We ran transition-state theory on optB88-vdW//r2SCAN+rVV10 on the reaction Mo(PhEt)2 → C16H19Mo* + H* (by C-H scission; Mo(PhEt)2 = bis(ethylbenzene)molybdenum) at a full inhibitor layer of ethanol (bound by EtOH → C2H5O* + ½ H2; 6.7 per nm²), less one molecule per cell, on clean W(110) (1.48 nm² surface unit cell, gas-phase pressure of 10 Pa) (remark: not checked against measurements; an unconfirmed saddle; assumes that the H is carried off; the inhibitors move aside, over an unknown barrier; the reference layer relaxed to a lower form; with estimated vibrations) and found that its log10 of the net rate per site in s⁻¹ at 150 °C, ignoring competing reactions is -10.1, its log10 of the net rate per site in s⁻¹ at 250 °C, ignoring competing reactions is -8.8 and its log10 of the net rate per site in s⁻¹ at 350 °C, ignoring competing reactions is -7.8.